DFT results

At the transition-state theory on PBEsol with r2SCAN+rVV10's prefactor level, a single Mo adatom on one layer of pseudomorphic Pd on W(110) (remark: not checked against measurements; functionals disagree on its spin; the added element's arrangement is assumed) shows a per-path rate constant for hopping in the lowest-barrier direction at 25 °C of 2100 s⁻¹, a per-path rate constant for hopping in the lowest-barrier direction at 100 °C of 130000 s⁻¹, a per-path rate constant for hopping in the lowest-barrier direction at 250 °C of 1.5e+07 s⁻¹ and a per-path rate constant for hopping in the lowest-barrier direction at 400 °C of 2e+08 s⁻¹.

At the transition-state theory on PBEsol with r2SCAN+rVV10's prefactor level, a single Ru adatom on Mo(110) with Ta in a quarter of its top layer (remark: not checked against measurements; the added element's arrangement is assumed) shows a per-path rate constant for hopping in the lowest-barrier direction at 25 °C of 0.00082 s⁻¹, a per-path rate constant for hopping in the lowest-barrier direction at 100 °C of 1.0 s⁻¹, a per-path rate constant for hopping in the lowest-barrier direction at 250 °C of 3300 s⁻¹ and a per-path rate constant for hopping in the lowest-barrier direction at 400 °C of 300000 s⁻¹.

According to transition-state theory on RPBE with r2SCAN+rVV10's prefactor, Ir/Ru(0001) (single adatom) (remark: the same calculation in r2SCAN+rVV10 missed its lab check on barriers) has a per-path rate constant for hopping in the lowest-barrier direction at 25 °C of 6500 s⁻¹, a per-path rate constant for hopping in the lowest-barrier direction at 100 °C of 350000 s⁻¹, a per-path rate constant for hopping in the lowest-barrier direction at 250 °C of 3.3e+07 s⁻¹ and a per-path rate constant for hopping in the lowest-barrier direction at 400 °C of 4.1e+08 s⁻¹.

According to transition-state theory on PBEsol with r2SCAN+rVV10's prefactor, a single Mo adatom on Cu(111) under 1.5% of biaxial tension (remark: not checked against measurements; only a scale, as the barrier is under 3 kT) has a per-path rate constant for hopping in the lowest-barrier direction at 25 °C of 5.5e+11 s⁻¹, a per-path rate constant for hopping in the lowest-barrier direction at 100 °C of 6.4e+11 s⁻¹, a per-path rate constant for hopping in the lowest-barrier direction at 250 °C of 7.8e+11 s⁻¹ and a per-path rate constant for hopping in the lowest-barrier direction at 400 °C of 8.6e+11 s⁻¹.

According to transition-state theory on r2SCAN+rVV10 with RPBE's prefactor, an isolated Co adatom on Co(0001) with in-surface Ti at a concentration of 1/4 ML (remark: not checked against measurements; the added element's arrangement is assumed) has a per-path rate constant for hopping in the lowest-barrier direction at 25 °C of 0.025 s⁻¹, a per-path rate constant for hopping in the lowest-barrier direction at 100 °C of 18 s⁻¹, a per-path rate constant for hopping in the lowest-barrier direction at 250 °C of 32000 s⁻¹ and a per-path rate constant for hopping in the lowest-barrier direction at 400 °C of 2.1e+06 s⁻¹.

According to transition-state theory on rev-vdW-DF2 with r2SCAN+rVV10's prefactor, a single Au adatom on bare TiN(100) (remark: the same calculation in r2SCAN+rVV10 missed its lab check on barriers; the program warned about an electronic state; only a scale, as the barrier is under 3 kT) has a per-path rate constant for hopping in the lowest-barrier direction at 25 °C of 9.6e+10 s⁻¹, a per-path rate constant for hopping in the lowest-barrier direction at 100 °C of 1.3e+11 s⁻¹, a per-path rate constant for hopping in the lowest-barrier direction at 250 °C of 1.9e+11 s⁻¹ and a per-path rate constant for hopping in the lowest-barrier direction at 400 °C of 2.3e+11 s⁻¹.

According to transition-state theory on RPBE with PBEsol's prefactor, an isolated Mo adatom on 2 ML of pseudomorphic Ru on Rh(111) (remark: not checked against measurements; the added element's arrangement is assumed) has a per-path rate constant for hopping in the lowest-barrier direction at 25 °C of 950 s⁻¹, a per-path rate constant for hopping in the lowest-barrier direction at 100 °C of 77000 s⁻¹, a per-path rate constant for hopping in the lowest-barrier direction at 250 °C of 1.2e+07 s⁻¹ and a per-path rate constant for hopping in the lowest-barrier direction at 400 °C of 1.9e+08 s⁻¹.